Computed values

delta-GaSe [P63mc], sheet, 3 layers
functional: HSE06@PBE
electron affinity: 3.56 eV
experimental value: GaSe (phase not stated): electron affinity = 3.35 eV

Heusler ScCu2In [Fm-3m], (110) surface, 6.7 Å film
functional: PBE
remark: doubtful: it includes the strain energy of another functional's geometry
surface energy: 1.25 J/m2

hexagonal GeO2, neutral oxygen interstitial, 27-atom supercell, Ge-rich conditions
functional: SevenNet-0+D3(BJ) (machine-learned potential)
formation energy: 4.62 eV

GeSnPCl [R3m, no. 160], (11-20) slab, 7.8 Å thick film
functional: PBEsol
mean distance to the nearest neighbour: 2.506 Å
distance between the film's outermost nuclei: 6.388 Å
shortest distance between two atoms: 2.411 Å